Calculations on Cl impurity in the Σ5 (001) twist GB of fcc Cu (substituting on the most open Cu site, one solute atom per 0.64 nm²) with r2SCAN meta-GGA (remark: this method missed its lab check) yield an E_seg relative to a substitutional site in bulk Cu (negative if bound) of -0.72 eV.